crystal  symmetry  theory  compression modulus [GPa]
intermetallic Mg$_{3}$Zn$_{2}$Sn  P4/mmm  PET-MAD-S 1.6 (machine-learned potential)  48
lanthanum indium oxide (La$_{4}$In$_{2}$O)  I4/mmm  PBEsol  57
tantalum cobalt nickel silicide (TaCo$_{2}$NiSi$_{5}$)  P3m1  PBEsol  190
intermetallic Hf$_{4}$MnRh$_{3}$  P4/mmm  MACE-MPA-0 (machine-learned potential)  161
LaYPt4Ni6  Immm  PBEsol  177
intermetallic MgHf$_{4}$Zr$_{5}$  P4/mmm  PBEsol  88
intermetallic Ti$_{2}$TaRu$_{6}$Al$_{3}$  P$\bar{3}$m1  PBEsol  238
titanium molybdenum carbide (Ti$_{2}$MoC$_{3}$)  Pnma  PBEsol  300
Y3Pt2AuZn3  P-62m  PBEsol  109
intermetallic SrZrPd$_{2}$  P4/mmm  MACE-MPA-0 (machine-learned potential)  65
MgScGaSe₄  P222  PBEsol  34
As1 Cu3 K1 P1 Rb2  R3m  r2SCAN  26
intermetallic Cu$_{3}$In  Immm  PBEsol  134
scandium indium chromium fluoride (ScInCrF$_{6}$)  C2  PBEsol  22
H1 Rh1 S2  Pmn2$_{1}$  rVV10  45
intermetallic NbRh$_{5}$In$_{4}$  P4/mmm  PBEsol  184